Calculated properties

formula & case & functional & remark & shortest Sb–X distance (X = any atom) [Å] \\
\hline
single Sb impurity in porous organosilicate glass (SiCOH) with methyl groups numbering two-thirds of the Si atoms & charge state +1, averaged over the lowest-energy site in each cell & r2SCAN meta-GGA & this method missed its lab check; the glass is a bond-switching model & 1.71 \\